DFT results

Compound  Symmetry  Method  Remark  Mass density [g/cc]
hexagonal Rb3Nb2Br9  P63/mmc  r²SCAN+rVV10  -  4.39
triclinic C20H13ClS  P-1  r²SCAN+rVV10  -  1.45
cubic TiW  Fd-3m  r²SCAN  -  11.9
C14H16B2FeO4  C2/m  r²SCAN+rVV10  -  1.70
ScAu3Al  C2/m  r²SCAN  -  12.6
tetragonal K2Li2TiSe4  I-42m  r²SCAN+rVV10  elastically unstable  2.62
tetragonal Ag2AlSnS4  I-4  r²SCAN  elastically unstable  4.27
IrMoO6  P21/c  r²SCAN  -  6.27
tetragonal Sr2MgPt3Sn4  P-4m2  r²SCAN  -  8.79
orthorhombic Fe5Al  Cmmm  r²SCAN  -  7.02
Ba3FeS5  Pnma  r²SCAN+rVV10  -  4.34
monoclinic Ba(O2)3  C2/c  r²SCAN  -  3.10
Ba2YTaO6  C2/m  r²SCAN  -  7.05
monoclinic In3Ga2Bi4  C2/m  r²SCAN+rVV10  -  8.70
orthorhombic Ca8Zn2In  Imm2  r²SCAN  -  2.64
MnGeF4  Pmn21  r²SCAN+U  -  3.80
tetragonal YSbO4  I41/a  r²SCAN  -  6.04
orthorhombic Ba2GaBi3  Pmm2  r²SCAN+rVV10  -  7.24
VFeIrZn  F-43m  r²SCAN  -  11.6
rhombohedral Au2SnGe  R-3m  r²SCAN  -  11.5
rhombohedral Ag7BiSe6  R3  r²SCAN  elastically unstable  7.18
Sr2YCu2CoO7  Ima2  r²SCAN+U  -  5.59
monoclinic SrPt2Sb2  P21/m  r²SCAN  -  10.2
orthorhombic Ca2Ta2O7 (calcium pyrotantalate)  Cmc21  r²SCAN  -  6.38
tetragonal BaAgGaSn2  I-4m2  r²SCAN  -  6.73
rhombohedral YGaO3  R-3c  r²SCAN  -  6.26
tetragonal HoFeSi  P4/nmm  r²SCAN  -  7.65
Sr8NiPd2  C2/m  r²SCAN+rVV10  -  3.58
rhombohedral La4ON2  R-3m  r²SCAN+rVV10  elastically unstable  6.72
orthorhombic CoNiPt2  Pmmm  r²SCAN  -  15.9
tetragonal Ba4BiP2  I-42d  r²SCAN+rVV10  elastically unstable  5.41
Ti5Mn2Ga  I4/mmm  r²SCAN  -  5.81